Calculated properties

Q: What does r2SCAN+rVV10 give for O7 S1 Te2 (Pmn21, #31)?
A: The formation energy is -1.27 eV per atom.

Task: estimate the HSE06 result for La5Al3Ti3O18 (P-1).
Answer: formation energy -3.42 eV per atom

Task: estimate the r2SCAN result for Mo5 Re1 (P21/m, #11).
Answer: formation energy 0.03 eV per atom

Q: What does r2SCAN+rVV10 give for lanthanum orthoniobate (LaNbO4) (P21/c, #14)?
A: The formation energy is -3.38 eV per atom.

Q: What does r2SCAN+rVV10 give for Bi4TeSe5 (P-3m1)?
A: The formation energy is -0.39 eV per atom.

Task: estimate the r2SCAN result for Mg2 N1 Sn3 Zr3 (P63/mcm, #193).
Answer: formation energy -0.70 eV per atom

Q: What does r2SCAN+rVV10 give for La3IrSb5 (P63/mcm)?
A: The formation energy is -0.94 eV per atom.

Task: estimate the r2SCAN result for B2 nickel monosilicide (Pm-3m, #221).
Answer: formation energy -0.24 eV per atom
As measured, NiSi (Pnma) has a formation enthalpy of -89.6 kJ/mol (298 K).

Q: What does r2SCAN give for Cl1 Cu6 O8 Y1 (Fm-3m, #225)?
A: The formation energy is -1.28 eV per atom.

Q: What does r2SCAN give for Be1 P2 Rb2 Zn1 (Pmma, #51)?
A: The formation energy is -0.52 eV per atom.

Q: What does r2SCAN+rVV10 give for CsNb16Si4Te16 (C2/m)?
A: The formation energy is -0.76 eV per atom.

Task: estimate the r2SCAN result for S4 Si1 Y5 (I4/m, #87).
Answer: formation energy -2.05 eV per atom

Q: What does r2SCAN give for K3 S4 W1 (Pnma, #62)?
A: The formation energy is -1.17 eV per atom.

Task: estimate the r2SCAN result for Al4 Co5 Fe1 (P4/mmm, #123).
Answer: formation energy -0.46 eV per atom

Q: What does r2SCAN give for Zn15PdTe15 (Pmm2)?
A: The formation energy is -0.52 eV per atom.

Q: What does r2SCAN give for As1 Ir1 Pd2 Te2 (Pnma, #62)?
A: The formation energy is -0.29 eV per atom.